Compound & Symmetry & Case & Functional & Remark & Result \\
\hline
Ga$_{2}$Zn$_{2}$Y & P4/nmm & neutral gallium monovacancy (V$_{\mathrm{Ga}}$) (4-fold site), 30-site supercell, all Δμ = 0 relative to the elemental phases & HSE06 & doubtful: it includes the strain energy of another functional's geometry & defect formation enthalpy ΔH$_{f}$ 1.12 eV \\
TlInF3 & C2/m & (010) surface, 4.4 Å film & HSE06 & - & E$_{vac}$ − E$_{VBM}$ 7.16 eV \\
PtIrGe$_{2}$ & P2$_{1}$/m & neutral germanium monovacancy (V$_{\mathrm{Ge}}$) (6-fold site), 32-site supercell, all Δμ = 0 relative to the elemental phases & GAM & doubtful: it includes the strain energy of another functional's geometry & defect formation enthalpy ΔH$_{f}$ 2.34 eV \\
(110)-oriented Ru$_{5}$NbTi$_{4}$ surface & P4/mmm & 8.7 Å thin film & r²SCAN & - & surface energy per unit area 2.63 J m⁻² \\